Simulation summary

Q: What does r2SCAN give for cleavage fracture on a (10-10) plane decorated with Zn_Al substitutional defects in AlN in P63mc (wurtzite structure, 1.62 Zn per nm² or 1 per 4 primitive cells of the plane, neutral cell, cut between atomic planes 1.79 Å apart, with Al and N outermost on both sides, with Zn on the relaxed surface after cleaving) (remark: may depend on the slab's thickness; may be a surface state)?
A: The depth of the highest filled level below the vacuum level (of the face with Zn) is 5.61 eV.